DFT results

| crystal | space group | system | theory | remark | result |
|---|---|---|---|---|---|
| Cl₆K₂RbSc | R3̄ | - | HSE06 | - | formation energy from the elements -2.23 eV/atom |
| C₂Ge₃La₂SiW₄ | I4mm | - | PBEsol | - | electronic density of states near the Fermi level (within about 0.4 eV) 0.456 states/eV per atom; isotropic shear modulus μ (Hill approximation) 111.9 GPa; Young's modulus (Voigt–Reuss–Hill average) 278.9 GPa; highest phonon frequency at q = 0 for the cell used in the calculation 740.7 cm⁻¹; enthalpy of mixing ΔH_mix from the P4/mmm end members LaW₂Si₂C and LaW₂Ge₂C -2.164 meV/atom; ν (Hill average) 0.246 |
| ScMo5 | Cmmm | - | vdW-DF | - | electronic density of states near the Fermi level (within about 0.2 eV) 0.625 states/eV per atom |
| SrRu2S4O2 | C2 | +1% biaxial strain in the (001) plane | MACE-MPA-0 (machine-learned potential) | doubtful: it relaxed to a cell whose proportions differ from the given one's by over 8%; without LO-TO splitting | highest-frequency Γ mode without LO–TO splitting 439 cm⁻¹ |
| MoSSe₃Ti | P3m1 | ε_biax = +1.6% in the (0001) plane, all other strains zero | r2SCAN+D3(BJ) | without LO-TO splitting | highest-frequency Γ mode without LO–TO splitting 376 cm⁻¹ |
| F₄O₂Rb₂Se | I4/mmm | - | SevenNet-0 (machine-learned potential) | without LO-TO splitting | highest-frequency Γ mode without LO–TO splitting 855 cm⁻¹ |
| Cu4As | I4/m | - | SOGGA | - | electronic density of states near the Fermi level (within about 0.2 eV) 0.295 states/eV per atom |
| CdIr₃Mg₂Ru₃Ti₃ | Imm2 | - | LAK | doubtful: it includes the strain energy of another functional's geometry | formation energy from the elements -0.58 eV/atom |
| 3R-CuLaO₂ | - | +1.2% (0001) biaxial strain | PBEsol+U | - | calculated VBM–CBM gap 3.01 eV |
| AgNb₂ | I4/mcm | constrained to the Nb₂Pd lattice | HSE06 | doubtful: the average over energy may be far from the value at the Fermi level itself, and can even change the other way | electronic density of states near the Fermi level (within about 0.2 eV) 0.832 states/eV per atom |
| CsPRb₂ | Fm3̄m | - | LDA | - | calculated VBM–CBM gap 0.59 eV |
| Al₃As₃Ga₂Sb₂ | Imm2 | +3% (001) biaxial strain | HSE06 | - | calculated VBM–CBM gap 1.19 eV |
| RbKSeS | P3m1 | - | r²SCAN | - | V/N 34.9 A^3/atom |
| Pb2Sb2O4BrCl | Amm2 | - | rSCAN | doubtful: it includes the strain energy of another functional's geometry | enthalpy of mixing ΔH_mix from the Cmcm end members PbSbO₂Br and PbSbO₂Cl 2.785 meV/atom |
| LiPbRhZr | F4̄3m | - | DD-r2SCANH | - | calculated VBM–CBM gap 1.56 eV |
| SrZn2InSi | I4mm | - | WC | - | electronic density of states near the Fermi level (within about 0.2 eV) 0.235 states/eV per atom |